| compound | symmetry | system | theory | remark | result |
|---|---|---|---|---|---|
| hydroxylated monoclinic HfO2(-111), with 2.3 terminal OH and 2.3 bridging OH per nm² | - | surface Hf atom (bonded to 6 O, and to O of the adsorbate; 1.8 Å below the adsorbate-free surface's top heavy atom) beside the adsorbed product of the step O-Ta(NtBu)(NEt2)2* + H2O → O-Ta(NtBu)(NEt2)(OH)* + HNEt2 (earlier: Ta(NtBu)(NEt2)3 binds at O-H and loses NEt2 as HNEt2), coverage 0.76 per nm² | r2SCAN+rVV10 | the product may have lower forms | shortest bond length Hf-O 2.04 Å; longest bond length Hf-O 2.27 Å; bond length Hf-O (to the adsorbate) 2.22 Å |
| gaseous TiCl3(hmds) | - | name: (bis(trimethylsilyl)amido)trichlorotitanium | binary-encounter-Bethe (BEB) theory on G0W0 levels//ωB97X-D3(BJ) | not checked against measurements | total electron-impact ionization cross section at 70 eV 41.4 Å²; total electron-impact ionization cross section at 100 eV 39.8 Å²; total electron-impact ionization cross section at 200 eV 30.9 Å²; total electron-impact ionization cross section at 500 eV 17.8 Å²; total electron-impact ionization cross section at 1000 eV 10.7 Å² |
| trigonal YOF | - | Y-site Nb (Nb_Y) | r2SCAN with HSE06 band edges | such peaks were too low in GaN | emission peak if radiative (hole capture at charge +1) 2.54 eV |
| GaN(0001), with H on three in four of the top Ga atoms | - | recoil ejection of H from the surface, kick along the outward normal to the H atom, which has 1 H-Ga bond to the surface and is outermost, 1.05 nm² cell at 0 K | r²SCAN | not checked against measurements | frozen-atom removal energy (to take neutral H far away with every atom frozen) 3.52 eV |
| reaction producing In(OH)2(NH2)(H2O) plus InF2(OH)(H2O) from In(OH)2(NHInF2(H2O))(H2O) and H2O in aqueous medium | - | solutes in molecular (undissociated) form, 1 M in pure water, implicit solvation only | r2SCAN-D4/SMD//B3LYP-D4 | checked against only a few measurements | Gibbs energy of reaction at 25 °C 12.3 kJ/mol |
| gaseous Ti(CH2tBu)Cl3⁺ | - | doublet, cation of: trichloro(neopentyl)titanium | ωB97X-D3(BJ) | the ion is at best metastable | zero-point energy 4.154 eV |
| AlN | F-43m | stretched along [100], otherwise unconstrained | r²SCAN | - | transverse strain (perpendicular to the load and to [010], at 15% tensile strain) -3.6 %; transverse strain (perpendicular to the load and to [010], at 17.5% tensile strain) -3.9 %; transverse strain (perpendicular to the load and to [010], at 20% tensile strain) -4.2 % |
| HfSiO4 | I4_1/amd | Hf-site Fe (Fe_Hf), spin-3 center in the 0 charge state, symmetry close to C1 | r2SCAN on HSE06 geometries | the ground state is unsure | net spin on all the Fe atoms 4.25 electrons; net spin on all the Hf atoms -0.01 electrons; net spin on all the O atoms 1.74 electrons; net spin on all the Si atoms 0.01 electrons |
| Zr(OH)3-OZr(OH)3 + 2 HF reaction (aqueous, Zr-O cleavage, ZrO2 cluster model) | - | route starting with metal binding of the new group, in 1 M pre-associated etchant with 3 extra explicit solvent waters | PBE0-D3(BJ)/SMD//B3LYP-D4 | this method missed its lab check; includes the metal's uptake of water; the metal may hold too few waters; forms with a further bridge, which can be much lower, were left out | Gibbs energy of the fourth transition state relative to the separated reactants (2 H transfers, 25 °C) -100.4 kJ/mol; Gibbs energy of the fourth intermediate relative to the separated reactants (with the bond whole and a new group other than water on the metal, 25 °C) -107.5 kJ/mol; Gibbs energy of the fifth transition state relative to the separated reactants (Zr-O breaks, 25 °C) -103.5 kJ/mol; Gibbs energy of the product complex relative to the separated reactants (25 °C) -127.9 kJ/mol |
| GaAs | - | Ga-site B paired with a vacancy on the Ga sublattice (B_Ga–V_Ga), charge -2, spin 1/2, about Cs symmetry, nucleus: As with 3 Ga at 2.42 to 2.45 Å, 3.78 Å from the atom with the most spin, mean of 2 alike | HSE | - | quadrupole coupling eQVzz/h of ⁷⁵As -50.0 MHz; field-gradient asymmetry η 0.28; net spin on the atom (in its Voronoi cell) 0.037 electrons; net s spin on the atom (in its PAW sphere) 0.005 electrons; net p spin on the atom (in its PAW sphere) 0.018 electrons; net d spin on the atom (in its PAW sphere) 0.001 electrons |
| Pt-for-Ta substitution in amorphous TaN | - | averaged over sites | PBEsol on r2SCAN geometries | not checked against measurements; a learned potential made the glass; some hops don't start from their lowest state; only 2 sites gave a value; sites were chosen for an easy hop of the host's atom | binding energy to a neighbouring Ta vacancy (positive if they attract) -0.04 eV |
| hydroxyl-covered (0001) face of alpha-Al2O3 with 15.3 bridged OH groups/nm² | - | band of the O-H stretch of OH bonded to two Al (the higher in wavenumber of 2 such; 3 modes per cell) at the reacting site before the step O-H* + SiPh(OMe)3 → O-SiPh(OMe)2* + MeOH, computational cell 1.4 nm² in area | rev-vdW-DF2 | such values missed their lab check in r2SCAN+rVV10 | harmonic wavenumber (intensity-weighted mean) 3732 cm-1 |
| amorphous oxide of In and Zn in the atomic ratio 1:1 | - | O atom (bonded to 2 In and 2 Zn; 3.01 Å from the defect) at an O vacancy with one H 2.3 Å away (charge -1; as H on metal; the missing O was bonded to 1 In and 3 Zn; the metals nearest to the vacant site are In at 1.9 Å, Zn at 2.0 Å, Zn at 2.2 Å, Zn at 2.2 Å and In at 3.0 Å) | HSE06 on r2SCAN geometries | such values missed their lab check; a learned potential made the glass; it may ionize in a larger cell; metals trap two of the electrons, and in HSE06 such forms are almost never as stable as charge +1 | quadrupole coupling C_Q of ¹⁷O 2.04 MHz |
| V_S + 2F defect close to the a-Al2O3/1L-MoS2 interface | - | d = 1.5 Å from interface 1 into ML MoS2 | HISS | one site in one model; one charge is only metastable; includes a wider rearrangement of the stack; an unsure charge correction; its depth differs with its charge; the same calculation in HSE06 missed its lab check | transition level above valence band of monolayer MoS2 (-1/-2) 2.17 eV |
| baddeleyite (ZrO2) | - | Zr-site Ca paired with O-site Cl (Ca_Zr–Cl_O), charge 0, spin 1/2, on the O site with 3 Zr at a mean 2.09 Å, about C1 symmetry, nucleus: Zr with 7 O at 2.07 to 2.29 Å and 1 Cl at 2.87 Å, 2.13 Å from the atom with the most spin | PBEsol on HSE06 geometries | this charge is never the stable one; the isotropic part is numerically unsure by about 3 MHz; the isotropic part lacks core polarization | isotropic ⁹¹Zr hyperfine coupling a 4.55 MHz |
| amorphous phase of In-Ga-Zn-O with 4:2:3 cation stoichiometry | - | O atom (neighbours Ga at 1.90 Å (which has 4 O), Zn at 1.96 Å (4 O), In at 2.13 Å (5 O), Zn at 2.14 Å (4 O); 2.1 Å from the defect) at an O vacancy (charge +2; the missing O was bonded to 1 Ga and 2 Zn; nearest metals Zn at 2.0 Å, Ga at 2.1 Å, Zn at 2.3 Å, In at 3.5 Å and Ga at 3.6 Å) | r2SCAN with half a core hole | such values missed their lab check; a learned potential made the glass | shift of the onset of the O K-edge absorption (relative to the same atom without the defect) 0.92 eV; shift of the centroid of the O K-edge absorption (relative to the same atom without the defect) -0.33 eV |
| ZrSiO4 | I4_1/amd | interstitial Co atom (Co_i), Δμi = 0 for all elements, relative to the elemental phases | rev-vdW-DF2 with HSE06 band edges | a lower state may be missing; not checked against measurements | formation energy with Fermi level in mid gap 3.14 eV; most stable charge with Fermi level in mid gap 1 e |
| Ta(NtBu)(NEt2)3 adsorbed on fluorinated bixbyite In2O3(111), with 3.4 bridging F per nm² | - | non-dissociative adsorption, θ = 0.56 nm⁻² | HSE06-D3//r2SCAN+rVV10 | not checked against measurements; a bond of the surface opens | adsorption energy (negative if bound) -1.80 eV |
| Al2MgO4 spinel | Fd-3m | Al-site Sb (Sb_Al) | r²SCAN | - | distance from the Sb atom to its nearest neighbour, O (charge -4) 2.28 Å; displacement of the Sb atom from the lattice site (charge -4) 0.07 Å |
| the gas-phase ligand exchange MoCp2Cl2 + Al(CH3)3 → Mo(CH3)Cp2Cl + Al(CH3)2Cl | - | - | PW6B95-D3(BJ)//ωB97X-D3(BJ) | not checked against measurements | reaction enthalpy at 298 K -48.6 kJ/mol |
| reaction Ru(dmbd)(CO)3* → Ru(CH3C(CH2)C(CH2)CH2)(CO)3* + H* on Al-terminated RuAl(100) precovered with 4.3 C2H5 per nm² | - | 1.61 nm² cell, dmbd: 2,3-dimethylbutadiene | rev-vdW-DF2 | this method missed its lab check on clean surfaces' barriers | activation barrier from the adsorbed reactant 1.81 eV; energy of the transition state relative to the gas-phase reactant 1.25 eV |
| InP | - | P-site O paired with In-site Sn (O_P–Sn_In), charge-state-specific ground-state geometry | DD-r2SCAN | - | lowest principal value of the elastic dipole (positive if it expands the crystal) (charge 0) -11.6 eV; middle principal value of the elastic dipole (positive if it expands the crystal) (charge 0) -11.6 eV; highest principal value of the elastic dipole (positive if it expands the crystal) (charge 0) 2.2 eV |
| 4H-SiC | - | C-site Co (Co_C), 4H, Co_C(k), q = +1, Co atom relaxed off-site, akin to an Co_i–vacancy complex | r2SCAN + T-matrix | not checked against measurements; the defect's scattering is probably a little low; a charged defect's resonance can depend on the cell's size | lowest resonant phonon-scattering frequency (sharp or broad, from the scattering phase shifts) 3.2 THz |
| the aqueous equilibrium [Ba(C2H5O7P2)(H2O)6]⁻ ⇌ [Ba(C2H4O7P2)(H2O)4]²⁻ + 2 H2O + H⁺ | - | ligand, in any protonation state: 1-hydroxyethane-1,1-diphosphonate | LC-ωPBE-D3(BJ)/SMD//B3LYP-D4 with no outer waters and a literature proton hydration energy | the same calculation in ωB97M-V/SMD missed its lab check; the method's mean absolute error on like measurements is 4.1 log units | pKa at 25 °C 13.2 |
| hydrolytic scission of the Si–O linkage of Si(NH2)(OH)2-OSiH3, a molecular model of silicon oxynitride, facilitated by H3PO4 in aqueous medium | - | associative pathway, 3 additional explicit waters, etchant concentration 1 mol/L | ωB97M-V/SMD//B3LYP-D4 | this method missed its lab check; probably overstates the barrier, as another protonated group would leave first; rough, as its top isn't a saddle | gas-phase electronic part of the Gibbs energy barrier at 25 °C 195.8 kJ/mol; continuum solvation part of the Gibbs energy barrier at 25 °C -130.6 kJ/mol; zero-point part of the Gibbs energy barrier at 25 °C -8.0 kJ/mol; thermal enthalpy part of the Gibbs energy barrier at 25 °C -0.1 kJ/mol; entropic (-TΔS) part of the Gibbs energy barrier at 25 °C -1.5 kJ/mol |
| zinc blende GaN with Be on 25% of the cation sites and Hf on 25% of the cation sites | - | stress-free, one quasi-random Ga24Be12Hf12N48 cell | r2SCAN+rVV10 | - | effective coordination number of N 3.8; mean bond length of N 1.932 Å |
| clean (100) surface of germanium with p(2×2) ordering of buckled dimers | - | Cl atom (bonded to B, and to Ge of the surface) of intact adsorbed BCl3, surface coverage 0.78 nm⁻² | r2SCAN ΔSCF on r2SCAN+rVV10 geometries | not checked against measurements; partly dissociated, with a bond stretched by over 18%; at best metastable, as a reacted form is lower | core-level Cl 2p3/2 binding-energy shift (relative to Cl bonded to B in gaseous BCl3) -3.32 eV; initial-state part of the Cl 2p3/2 shift (relative to Cl bonded to B in gaseous BCl3) -0.42 eV; final-state (screening) part of the Cl 2p3/2 shift (relative to Cl bonded to B in gaseous BCl3) -2.90 eV |
| Pd2Si | P-62m | cleavage on the (10-10) plane, Fe2P-type structure, cut between atomic planes 1.49 Å apart, with Pd and Si outermost on one side and Pd on the other | r²SCAN | - | rigid separation energy (at a rigid opening of 1.4 Å) 2.671 J/m²; rigid separation energy (at a rigid opening of 1.9 Å) 3.194 J/m²; rigid separation energy (at a rigid opening of 2.6 Å) 3.545 J/m²; rigid separation energy (at a rigid opening of 3.6 Å) 3.705 J/m²; rigid separation energy (rigidly separated, far apart) 3.750 J/m² |
| amorphous phase of In-Ga-Zn-O with 2:1:3 cation stoichiometry | - | Zn atom (with a share of the trapped electrons; neighbours O at 2.00, 2.02 and 2.09 Å; nearest metal In at 2.70 Å; 4.98 Å from the defect) at interstitial H (charge -1; as a hydroxyl; nearest metals Zn at 2.5 Å, Zn at 2.5 Å, In at 2.7 Å, Ga at 2.7 Å and Zn at 3.2 Å) | HSE06 on r2SCAN geometries | such values missed their lab check; a learned potential made the glass; it may ionize in a larger cell; metals trap two of the electrons, and in HSE06 such forms are almost never as stable as charge +1 | quadrupole coupling C_Q of ⁶⁷Zn 9.9 MHz; field-gradient asymmetry η 0.70 |
| interstitial H near the interface of amorphous HfO2 on monolayer WS2 | - | 0.4 Å into the monolayer WS2 from interface 2, bonded to 1 O at charge +1, bonded to 1 Hf at charge -1 | HSE06+D3(BJ) | one site in one model; a metastable level; this method missed its lab check | transition level above valence band of monolayer WS2 (0/-1) 1.18 eV; transition level below conduction band of monolayer WS2 (0/-1) 0.89 eV; transition level above valence band of amorphous HfO2 (0/-1) 2.53 eV; transition level below conduction band of amorphous HfO2 (0/-1) 3.03 eV |
| amorphous oxide of In and Zn in the atomic ratio 1:2 | - | O atom (of a hydroxyl; neighbours Zn at 2.09 Å (which has 5 O), In at 2.15 Å (5 O), In at 2.16 Å (5 O); H at 0.995 Å; 0.99 Å from the defect) at interstitial H (charge -1; as a hydroxyl; nearest metals Zn at 2.2 Å, Zn at 2.5 Å, Zn at 2.6 Å, In at 2.8 Å and In at 2.9 Å) | r²SCAN | not checked against measurements; a learned potential made the glass; it may ionize in a larger cell; metals trap two of the electrons, and in HSE06 such forms are almost never as stable as charge +1; without the cell's charged background, about 0.2 eV higher per unit of positive charge; with the core hole its sign may differ | initial-state O 1s binding-energy shift (relative to its element's mean in the defect-free film) 0.45 eV; initial-state O 1s binding-energy shift (relative to the same atom without the defect) 0.39 eV |
| a free-standing (100) film of 6 cation layers cut from polar orthorhombic (Pca21) HfO2 | - | polar axis c, 1×2 cell, bare, doped with 1 Zr for Hf per 51 Å² cell, dopants in the outermost cation layer | r2SCAN+rVV10 | not checked against measurements | solution energy (taking up monoclinic ZrO2 and giving off monoclinic HfO2) -0.168 eV per Zr; change on doping in the vacuum-level step (face near the dopants minus far face) -0.06 eV |